Simulation summary

ordered InAs$_{0.25}$Sb$_{0.75}$ (Pmm2, No. 25), -1% (001) biaxial strain by r2SCAN => longest Sb bond length in the first coordination shell 2.842 Å, ε$_{⊥}$ (normal to the (001) plane) 1.057 %
AsB$_{4}$P$_{2}$Sb (Amm2, No. 38), 10 GPa by r2SCAN => longest Sb bond length in the first coordination shell 2.155 Å, volume change -6.052 %
Si2Sb2TeSe5 (P1), at 1 GPa by r²SCAN+D3(BJ) => longest Sb bond length in the first coordination shell 3.031 Å, volume change -3.577 %
AlGa$_{2}$P$_{2}$Sb (Cm, No. 8), -1% (100) biaxial strain by r2SCAN => longest Sb bond length in the first coordination shell 2.648 Å
ordered Ga$_{0.6}$Al$_{0.4}$P$_{0.6}$Sb$_{0.4}$ (Imm2, No. 44) by r2SCAN => longest Sb bond length in the first coordination shell 2.652 Å
Al$_{2}$In$_{2}$Sb$_{5}$Tl (Imm2, No. 44) by r2SCAN => longest Sb bond length in the first coordination shell 2.880 Å
BaBeCaSb$_{2}$ (Cmc2$_{1}$, No. 36), +0.8% (100) biaxial strain by r2SCAN => longest Sb bond length in the first coordination shell 2.716 Å, ε$_{⊥}$ (normal to the (100) plane) -0.514 %
antimony pentoxide (Fdd2, No. 43), -1% (001) biaxial strain by r2SCAN => longest Sb bond length in the first coordination shell 1.978 Å
ordered AlAs$_{0.2}$Sb$_{0.8}$ (Imm2, No. 44), 1 GPa by r2SCAN => longest Sb bond length in the first coordination shell 2.665 Å, volume change -1.625 %
SbNbO4 (Cmc21), +1.6% biaxial strain in the (001) plane by HSE06 => longest Sb bond length in the first coordination shell 2.170 Å, ε$_{⊥}$ (normal to the (001) plane) -1.544 %
BeCdSn2SbAs3 (Cm), -1.2% biaxial strain in the (001) plane by r2SCAN => longest Sb bond length in the first coordination shell 2.442 Å, ε$_{⊥}$ (normal to the (001) plane) 1.247 %
LaSb$_{2}$Se$_{2}$Y$_{3}$ (Pm, No. 6), -1% (100) biaxial strain by r2SCAN => longest Sb bond length in the first coordination shell 3.139 Å, ε$_{⊥}$ (normal to the (100) plane) 1.017 %
O$_{4}$SbSc (Cmmm, No. 65), uniaxial strain ε = +1.6% along [010] by r2SCAN => longest Sb bond length in the first coordination shell 2.033 Å, strain averaged over the two transverse directions -0.160 %
Sb4S5 (P21), at 2 GPa by r²SCAN+D3(BJ) => longest Sb bond length in the first coordination shell 2.507 Å, volume change -10.99 %
Br$_{2}$CaCl$_{4}$SbTl (C2, No. 5), uniaxial strain ε = -3% along [001] by r2SCAN => longest Sb bond length in the first coordination shell 2.821 Å, strain averaged over the two transverse directions 0.763 %
AlGa$_{3}$N$_{3}$Sb (Cm, No. 8), +1.2% (001) biaxial strain by r2SCAN => longest Sb bond length in the first coordination shell 2.499 Å, ε$_{⊥}$ (normal to the (001) plane) -1.555 %
AsB$_{4}$PSb$_{2}$ (Amm2, No. 38), +0.75% (010) biaxial strain by r2SCAN => longest Sb bond length in the first coordination shell 2.260 Å, ε$_{⊥}$ (normal to the (010) plane) -0.205 %
Al$_{3}$AsPSb (C222, No. 21), uniaxial strain ε = -2% along [010] by r2SCAN => longest Sb bond length in the first coordination shell 2.616 Å, strain averaged over the two transverse directions 0.664 %
ordered Al$_{0.5}$Ga$_{0.5}$Sb$_{0.25}$As$_{0.75}$ (Pmm2, No. 25) by HSE06 => longest Sb bond length in the first coordination shell 2.616 Å
thallium hexafluoroantimonate (C2/m, No. 12), +0.5% (001) biaxial strain by PBEsol => longest Sb bond length in the first coordination shell 1.910 Å
ordered Ga$_{0.625}$Al$_{0.375}$Sb$_{0.5}$As$_{0.5}$ (Amm2, No. 38), uniaxial strain ε = +1.5% along [100] by r2SCAN => longest Sb bond length in the first coordination shell 2.641 Å, strain averaged over the two transverse directions -0.343 %
GaAlB2Sb4 (Pmm2) by r2SCAN => longest Sb bond length in the first coordination shell 2.608 Å
AlGa$_{2}$Mo$_{3}$Sb$_{3}$ (Fmm2, No. 42), -0.8% (100) biaxial strain by r2SCAN => longest Sb bond length in the first coordination shell 2.889 Å, ε$_{⊥}$ (normal to the (100) plane) 0.308 %
ordered In$_{0.25}$Ga$_{0.25}$Al$_{0.5}$Sb$_{0.5}$As$_{0.5}$ (Cm, No. 8), uniaxial strain ε = +1.2% along [010] by HSE06 => longest Sb bond length in the first coordination shell 2.804 Å, strain averaged over the two transverse directions -0.292 %
AsCa$_{2}$MgSb (Cmc2$_{1}$, No. 36) by r2SCAN => longest Sb bond length in the first coordination shell 3.281 Å
ordered In$_{0.75}$Al$_{0.25}$As$_{0.5}$Sb$_{0.5}$ (Pmm2, No. 25), uniaxial strain ε = +3% along [010] by r2SCAN => longest Sb bond length in the first coordination shell 2.811 Å, strain averaged over the two transverse directions -0.829 %
AsGaIn$_{5}$PSb$_{4}$ (Cm, No. 8), uniaxial strain ε = -0.5% along [100] by r2SCAN => longest Sb bond length in the first coordination shell 2.857 Å, strain averaged over the two transverse directions 0.166 %
ordered Ga$_{0.5}$Al$_{0.5}$As$_{0.5}$Sb$_{0.5}$ (Pmc2$_{1}$, No. 26), +0.5% (100) biaxial strain by HSE06 => longest Sb bond length in the first coordination shell 2.661 Å, ε$_{⊥}$ (normal to the (100) plane) -0.281 %
chalcostibite CuSbS2 (Pnma), -1% uniaxial strain along [001] by r2SCAN => longest Sb bond length in the first coordination shell 2.587 Å, strain averaged over the two transverse directions 0.232 %
B$_{4}$P$_{3}$Sb (Amm2, No. 38), uniaxial strain ε = +0.75% along [001] by r2SCAN => longest Sb bond length in the first coordination shell 2.192 Å, strain averaged over the two transverse directions -0.135 %
AsB$_{3}$PSb (Cm, No. 8), uniaxial strain ε = +1.6% along [100] by r2SCAN => longest Sb bond length in the first coordination shell 2.303 Å, strain averaged over the two transverse directions -0.163 %
BiSbTe5 (Cm), -3% uniaxial strain along [010] by r²SCAN+D3(BJ) => longest Sb bond length in the first coordination shell 3.475 Å, strain averaged over the two transverse directions 1.196 %